Q: What does LMBJ give for In<sub>2</sub>Ga<sub>3</sub>P<sub>4</sub>As (Imm2)?
A: The electron effective mass is 0.13 m_e.

Q: What does DFT-HSE06 give for Hf<sub>3</sub>RhCo<sub>2</sub>Al<sub>3</sub> (P31m)?
A: The density of states within about 0.4 eV of the Fermi level is 0.470 states/eV per atom.